DFT results

r2SCAN molecular dynamics gives the Se recoil in WSe2 (2H polytype, bonded to 3 W, 150-atom cell at 0 K, at r2SCAN+rVV10's lattice) (remark: not checked against measurements) a ⟨Ed⟩ for any residual damage over 6 randomly chosen directions of 33.4 eV, an Ed,min for any persistent damage (lowest of 12 recoil directions) of 10.4 eV, a mean displacement threshold energy for Frenkel pair creation, pair not necessarily involving the primary knock-on atom, averaged over 6 random recoil directions of 33.4 eV and a minimum Ed for Frenkel-pair formation over 12 recoil directions, any atom displaced of 10.4 eV.